{"compound": "BeZnSi2Sb2P2", "space_group": "C2", "method": "AK13", "electron effective mass [m_e]": 0.51}